According to r2SCAN+rVV10 + harmonic transition-state theory on rescaled r2SCAN geometries and vibrations, N_i diffusion in cubic Mo (molybdenum) (Im-3m) (remark: the same calculation in r2SCAN missed its lab check on diffusivities) has a common logarithm of the diffusion constant in m² s⁻¹ at 100 °C of -18.3, a common logarithm of the diffusion constant in m² s⁻¹ at 400 °C of -13.2, a common logarithm of the diffusion constant in m² s⁻¹ at 800 °C of -10.9, an apparent activation energy of the diffusion coefficient at 400 °C of 0.85 eV and a log10 of the diffusion pre-exponential factor D_0 (m²/s) at 400 °C of -6.9.

At the r2SCAN + harmonic transition-state theory level, F_i diffusion in cubic W (tungsten) (Im-3m) (remark: not checked against measurements; most of the impurity would be trapped at vacancies, so a measured diffusivity would be lower) shows a common logarithm of the diffusion constant in m² s⁻¹ at 100 °C of -11.6, a common logarithm of the diffusion constant in m² s⁻¹ at 400 °C of -9.5, a common logarithm of the diffusion constant in m² s⁻¹ at 800 °C of -8.6, an apparent activation energy of the diffusion coefficient at 400 °C of 0.34 eV and a log10 of the diffusion pre-exponential factor D_0 (m²/s) at 400 °C of -7.0.